DFT results

the transition state for gas-phase ligand exchange between MoO2I2 and SiCl4 to give MoO2ClI and SiCl3I (singlet PES) was studied in ωB97X-D3(BJ), where its Si-I distance (forming bond) equals 2.66 Å and its MBO of the forming Si–I bond equals 0.70.